| Compound | Space group | System | Functional | Remark | Result |
|---|---|---|---|---|---|
| AlGaSb2 | R3m, #160 | under uniaxial strain of -1.5% in the [11-20] direction | PBEsol | doubtful: the gap is so narrow that the bands may be inverted | electron effective mass 0.03 electron masses |
| WMoCo6 | P-6m2 | - | SCAN | - | density of states within about 0.2 eV of the Fermi level 0.625 states/eV per atom; spin polarisation near the Fermi level 22.10 %; largest spin moment on one atom 0.728 μB |
| rutile tungsten(IV) oxide | - | - | WC | doubtful | density of states within about 0.2 eV of the Fermi level 0.311 states/eV per atom |
| LiC | Immm, #71 | +2.4% biaxial strain parallel to (001) | GW (G₀W₀@PBE) | - | computed smallest direct gap 5.856 eV |
| CuRh2 | I4/mcm, #140 | - | LDA | - | density of states within about 0.2 eV of the Fermi level 2.207 states/eV per atom; largest spin moment on one atom 0.009 μB |
| LaCsCl4 | R-3m, #166 | at 3 GPa | PBEsol | - | lowest optical phonon at the zone centre (negative if imaginary) 48.05 cm⁻¹ |
| Ti2ZrHf3N6 | P-1, #2 | -0.8% biaxial strain parallel to (001) | PET-OMat-S (machine-learned potential) | - | volume 11 Å³ per atom |
| TiHf2CN2 | P3m1, #156 | - | SevenNet-l3i5 (machine-learned potential) | - | lowest optical phonon at the zone centre (negative if imaginary) 91.70 cm⁻¹ |